First-principles data

* addition reaction OsO4 + SiH4 → OsO3(SiH3)(OH) in the gas phase: ωB97X-D3(BJ) Hirshfeld charge of Os in the first reactant 0.97 e, length of the reacting H–Si bond in the second reactant 1.48 Å, Mayer bond order (MBO) of the reactive H–Si bond in the second reactant 0.96
* addition reaction OsO4 + Si2H6 → OsO2(SiH3O)2 in the gas phase: ωB97X-D3(BJ) Hirshfeld charge of Os in the first reactant 0.97 e, bond length r(Si–Si) for the reacting bond of reactant 2 2.33 Å, Mayer bond index of the reacting Si–Si bond of the second reactant 0.95, second reactant's Hirshfeld charge on the reaction-site silicon atom 0.2 e